First-principles data

ScHfCuZn (space group P4mm) by GGA-PBEsol -> calculated electronic band gap 0.00 eV
GeAs2Te4 (space group R-3m), +2.4% biaxial strain in the (0001) plane, other dimensions held by HSE -> calculated electronic band gap 0.48 eV
CsKAuAs (space group Ama2), on the lattice of RbKAuAs by optB88-vdW -> calculated electronic band gap 1.18 eV
Ga2CaSiN4 (space group I-42m), at 6 GPa by HSE03 -> calculated electronic band gap 3.11 eV
CdAgLiSiSe3Te (space group P1) by evGW0@PBEsol -> calculated electronic band gap 1.88 eV
CdGeTeO6 (space group P312) by DD-RSH-CAM -> calculated electronic band gap 5.54 eV
PdMoV2 (space group P4/nmm), on the lattice of V2MoAu by HSE -> calculated electronic band gap 0.00 eV
In (space group I4/mmm) by rSCAN -> calculated electronic band gap 0.00 eV [measured: band gap 0 eV (a metal, no gap)]
hexagonal CdS, +1.5% uniaxial strain along [1-100], other dimensions held by HSE -> calculated electronic band gap 1.93 eV [measured: unstrained CdS (hexagonal, P63mc): band gap 2.42 eV]
GaIn5As2Sb4 (space group C2), +3% biaxial strain in the (001) plane by SOGGA -> calculated electronic band gap 0.00 eV
AgYSr2Te4 (space group P2/m) by DD-RSH-CAM -> calculated electronic band gap 1.43 eV
Al2GaP2As (space group P3m1), at 2 GPa by evGW@r²SCAN -> calculated electronic band gap 2.22 eV
AgZrIn (space group P63/mmc), on the lattice of MgZrAg by r²SCAN -> calculated electronic band gap 0.00 eV
AlBN2 (space group Pm), +1.5% biaxial strain in the (100) plane by HSE -> calculated electronic band gap 2.62 eV
SnGe4Si (space group Imm2), at 3 GPa by HSE -> calculated electronic band gap 0.65 eV
ordered In1.5Al0.5NSb (space group Pm) by HSE -> calculated electronic band gap 0.00 eV